DFT results

Al₃Sc (Pm3̄m), rhodium diffusion via vacancies, on Al's site, paired with a vacancy of Al by RPBE on r²SCAN geometries (remark: not checked against measurements; activation energies built on it missed their lab check) -> Em (3D) 1.46 eV, energy of the highest solute–vacancy exchange transition state above the lowest-energy solute–vacancy pair 1.46 eV
aluminum adatom on the aluminum-terminated (110) face of D0_22-type Al₃Ti, ideal cut, lowest-energy termination by DFT (PBEsol) (remark: the same calculation in r2SCAN missed its lab check on pure metals' adatoms; uses lower magnetic states in which it wasn't relaxed) -> hopping barrier along [1̄10] 0.56 eV, diffusion activation energy Q = E_f + Em along [1̄10], stoichiometric crystal at 300 °C 0.80 eV, Em⊥, migration barrier perpendicular to the [1̄10] direction 0.84 eV, ΔEf + ΔEm for diffusive transport perpendicular to [1̄10], stoichiometric crystal at 300 °C 1.08 eV
NbC (Fm3̄m), copper diffusion via vacancies, on Nb's site, paired with a vacancy of Nb by RPBE on r²SCAN geometries (remark: not checked against measurements; the ideal crystal is unstable in this method; activation energies built on it missed their lab check) -> Em (3D) 3.69 eV, energy of the highest solute–vacancy exchange transition state above the lowest-energy solute–vacancy pair 0.23 eV
orthorhombic NiSi (Pnma), vacancy-assisted diffusion of substitutional ruthenium on nickel sites, path: the lowest for long-range travel along one line by DFT (PBEsol) (remark: not checked against measurements) -> migration barrier 2.90 eV
RuAl (Pm3̄m), germanium diffusion via vacancies, on Al's site, paired with a vacancy of Al by r2SCAN meta-GGA (remark: not checked against measurements; a structure wasn't relaxed in its final electronic state; an upper bound; activation energies built on it missed their lab check) -> Em (3D) 3.35 eV, energy of the highest solute–vacancy exchange transition state above the lowest-energy solute–vacancy pair 2.86 eV
HfSi₂ (Cmcm), hafnium self-interstitial by r2SCAN meta-GGA (remark: this method missed its lab check on diffusion in compounds; its lowest form is Hf on Si's site plus Si interstitial; a lower path may exist) -> migration energy along a 1.27 eV, total activation enthalpy of diffusion along [100], ΔHf + ΔHm, at stoichiometry and 300 °C 7.63 eV, migration barrier along the a axis relative to the lowest metastable state on the path 0.60 eV, saddle-point energy relative to the unreconstructed defect, along a 1.26 eV, migration barrier along b 4.34 eV, activation energy for diffusion along b (formation + migration), stoichiometric crystal at 300 °C 10.70 eV
ZrN (Fm-3m), Zn migration by the interstitial mechanism by RPBE on r²SCAN geometries (remark: not checked against measurements) -> Em (3D) 1.95 eV, highest saddle-point energy along the Zn diffusion path relative to bulk Zn 9.72 eV, energy cost of the true interstitial over the most stable form, where it replaces a host atom on its site 0.89 eV, activation energy for migration as a true interstitial, with no stop on a host atom's site 1.06 eV
the Ni adatom on Al/Ni-terminated CsCl-type NiAl(110), ideal cut by RPBE (remark: the same calculation in r2SCAN missed its lab check on pure metals' adatoms) -> hopping barrier along [001] 0.42 eV, diffusion activation energy Q = E_f + Em along [001], stoichiometric crystal at 300 °C 1.67 eV, Em⊥, migration barrier perpendicular to the [001] direction 0.42 eV, ΔEf + ΔEm for diffusive transport perpendicular to [001], stoichiometric crystal at 300 °C 1.67 eV
HfN (Fm3̄m), diffusion of interstitial platinum by RPBE on r²SCAN geometries (remark: not checked against measurements) -> Em (3D) 2.24 eV, highest saddle-point energy along the Pt diffusion path relative to bulk Pt 10.38 eV, energy cost of the true interstitial over the most stable form, where it replaces a host atom on its site 1.77 eV, activation energy for migration as a true interstitial, with no stop on a host atom's site 0.47 eV
diffusion of the interstitial H along the (114)[1-10] symmetric tilt grain boundary in C11b WSi2 by RPBE (remark: not checked against measurements) -> migration barrier Em, [11̄0] direction 0.68 eV, migration barrier Em, [221̄] direction 1.04 eV, lowest-direction migration energy relative to bulk 0.37 eV, migration barrier in the easiest direction minus the bulk's, plus the segregation energy -0.63 eV
diffusion of the Ir self-interstitial in bulk CsCl-type IrAl by r2SCAN meta-GGA (remark: not checked against measurements) -> migration energy 0.65 eV
diffusion of the Ti self-interstitial along the metastable form of the coincidence interface of C54 TiSi2(001) with N-terminated wurtzite AlN(000-1), matched at 4:9 surface cells, rotated by 0.1°, AlN strained by 2.5% and 1.9%, with a the shortest axis and c the longest by RPBE (remark: the same calculation in r2SCAN missed its lab check; an idealized interface; the defect's lowest form includes an antisite, and might come apart; a path might leave an antisite behind; not relaxed in its magnetic state; the clean interface may be only metastable) -> migration barrier Em, [110] direction 2.31 eV, Em (in-plane, ⊥ [110]) 2.66 eV, lowest-direction migration energy relative to bulk 1.36 eV, migration barrier in the easiest direction minus the bulk's, plus the segregation energy -2.31 eV
Ti₃SiC₂ (P6₃/mmc), diffusion of interstitial aluminum by optB86b-vdW on r²SCAN geometries (remark: not checked against measurements; a lower, disordered structure isn't counted) -> migration energy in the (001) plane 0.10 eV, upper bound on the 3D migration barrier 7.49 eV, highest saddle-point energy along the Al diffusion path relative to bulk Al 1.72 eV
HfO₂ (Pca2₁), diffusion of interstitial bromine, path: the lowest for long-range travel along one line, charge +1 by DFT (PBEsol) (remark: not checked against measurements) -> migration barrier 0.78 eV
hcp Ru (P63/mmc), Ge migration by the vacancy mechanism, path: the lowest for long-range travel, on Ru's site, paired with a vacancy of Ru by RPBE -> migration barrier 1.90 eV
diffusion of the Ir vacancy along the metastable form of the coincidence interface of IrAl(110) with O-terminated α-quartz SiO2(0001), matched at 10:6 surface cells, rotated by 0°, SiO2 strained by 1.4% and -0.6% by RPBE (remark: the same calculation in r2SCAN missed its lab check; an idealized interface; the clean interface may be only metastable) -> migration barrier Em, [001] direction 3.15 eV, migration barrier Em, [11̄0] direction 2.38 eV, lowest-direction migration energy relative to bulk -1.86 eV, migration barrier in the easiest direction minus the bulk's, plus the segregation energy -2.85 eV
single Os vacancy at the mixed Os/Si-terminated OsSi(110) surface (CsCl type), ideal cut by DFT (PBEsol) (remark: the same calculation in r2SCAN missed its lab check on pure metals' adatoms; this ideal face wouldn't be stable in equilibrium) -> hopping barrier along [001] 2.20 eV, diffusion activation energy Q = E_f + Em along [001], stoichiometric crystal at 300 °C 2.49 eV, Em⊥, migration barrier perpendicular to the [001] direction 3.36 eV, ΔEf + ΔEm for diffusive transport perpendicular to [001], stoichiometric crystal at 300 °C 3.65 eV
TaSi₂ (P6₂22), vacant silicon site by r2SCAN meta-GGA (remark: this method missed its lab check on diffusion in compounds) -> migration barrier perpendicular to the c axis 0.49 eV, activation enthalpy of diffusion perpendicular to c, ΔHf + ΔHm, at stoichiometry and 300 °C 2.49 eV, Em along c 0.91 eV, activation enthalpy for diffusion parallel to c, ΔHf + ΔHm, at stoichiometry and 300 °C 2.91 eV
ordered Hf₀.₅Zr₀.₅O₂ (Pc), diffusion of interstitial sodium, an ordered alloy, path: the lowest for long-range travel along one line, charge +1 by HSE06 hybrid DFT (remark: not checked against measurements) -> migration barrier 2.21 eV
Cu (Fm3̄m), iron diffusion via vacancies, on Cu's site, paired with a vacancy of Cu by r2SCAN meta-GGA (remark: not checked against measurements) -> Em (3D) 0.79 eV, energy of the highest solute–vacancy exchange transition state above the lowest-energy solute–vacancy pair 0.78 eV, solute–vacancy binding energy (positive = attractive) 0.01 eV
CuAl₂ (I4/mcm), germanium diffusion via vacancies, on Al's site, paired with a vacancy of Al by PBEsol on r²SCAN geometries (remark: not checked against measurements; activation energies built on it missed their lab check) -> activation energy for migration in the [001] direction 0.75 eV, in-plane (110) migration barrier, upper bound 0.75 eV, upper bound on the 3D migration barrier 1.07 eV, energy of the highest solute–vacancy exchange transition state above the lowest-energy solute–vacancy pair 0.75 eV
TiSi₂ (Fddd), diffusion of interstitial magnesium, axes a < b < c by r2SCAN meta-GGA (remark: not checked against measurements; a lower, disordered structure isn't counted) -> activation energy for migration in the [101] direction 0.55 eV, Em (3D) 0.97 eV, highest saddle-point energy along the Mg diffusion path relative to bulk Mg 4.30 eV, energy cost of the true interstitial over the most stable form, where it replaces a host atom on its site 0.40 eV, activation energy for migration as a true interstitial, with no stop on a host atom's site 0.96 eV
HfSi (Pnma), silicon self-interstitial by r2SCAN meta-GGA (remark: this method missed its lab check on diffusion in compounds) -> migration energy along a 1.11 eV, total activation enthalpy of diffusion along [100], ΔHf + ΔHm, at stoichiometry and 300 °C 5.97 eV, migration barrier along b 1.66 eV, activation energy for diffusion along b (formation + migration), stoichiometric crystal at 300 °C 6.52 eV, Em along c 1.66 eV, activation enthalpy for diffusion parallel to c, ΔHf + ΔHm, at stoichiometry and 300 °C 6.52 eV
HfSiO4 (I41/amd), P migration by the interstitial mechanism, path: the lowest for long-range travel along one line, charge -1 by HSE06 hybrid DFT (remark: not checked against measurements) -> migration barrier 1.02 eV, migration volume ΔVm = ∂Em/∂P 0.0 Å3, rate of change of the diffusion barrier with equibiaxial tensile strain in the (001) plane -89 meV/%, minimum strain derivative of the migration barrier over orientations, uniaxial stress along [100] (tensile strain positive) -118 meV/%, (∂Em/∂ε)_max over orientations, uniaxial stress along [100], tension positive 33 meV/%
hcp Co (P6₃/mmc), diffusion of interstitial helium, path: the lowest for long-range travel by DFT (PBEsol) -> migration barrier 0.19 eV
Ni₂Si (Pnma), vacant silicon site by DFT (PBEsol) (remark: the same calculation in r2SCAN missed its lab check on diffusion in compounds) -> migration barrier along b 1.98 eV, activation energy for diffusion along b (formation + migration), stoichiometric crystal at 300 °C 3.12 eV
the Mo vacancy on Si-terminated A15 Mo3Si(210), ideal cut, lowest-energy termination by RPBE (remark: the same calculation in r2SCAN missed its lab check on pure metals' adatoms; a lower path may exist; this ideal face wouldn't be stable in equilibrium) -> Em⊥, migration barrier perpendicular to the [001] direction 4.07 eV
Si_ad on Si/Ti-terminated TiSi(001) (FeB type), ideal cut, lowest-energy termination by DFT (PBEsol) (remark: the same calculation in r2SCAN missed its lab check on pure metals' adatoms; this ideal face wouldn't be stable in equilibrium) -> hopping barrier along [010] 0.97 eV, Em⊥, migration barrier perpendicular to the [010] direction 1.77 eV
4H-SiC, diffusion of interstitial phosphorus, path: the lowest for long-range travel within one plane, charge +3 by HSE06 hybrid DFT (remark: not checked against measurements) -> migration barrier 1.23 eV
OsAl (Pm3̄m), osmium-on-aluminum-site plus aluminum monovacancy pair by DFT (PBEsol) (remark: the same calculation in r2SCAN missed its lab check on diffusion in compounds; its lowest form is Os vacancy plus 2 × Os on Al's site; a lower path may exist) -> migration barrier 3.21 eV, sum of defect formation energy and migration barrier, stoichiometric crystal at 300 °C 5.42 eV, energy of the migration saddle point above the unreconstructed defect configuration 1.33 eV
Al adatom on Al/Y-terminated C15 Al2Y(111), ideal cut, lowest-energy termination by RPBE (remark: the same calculation in r2SCAN missed its lab check on pure metals' adatoms; uses lower magnetic states in which it wasn't relaxed; this ideal face wouldn't be stable in equilibrium) -> migration barrier 0.23 eV, activation energy Q for diffusion, formation plus migration, at exact stoichiometry and 300 °C 1.20 eV
diffusion of the pair of substitutional Fe and a vacancy on Ti sites along the Σ5 (310)[001] symmetric tilt grain boundary in rock-salt TiN by DFT (PBEsol) (remark: not checked against measurements) -> migration barrier Em, [001] direction 3.24 eV, migration barrier Em, [13̄0] direction 3.15 eV, lowest-direction migration energy relative to bulk 0.00 eV, migration barrier in the easiest direction minus the bulk's, plus the segregation energy -1.33 eV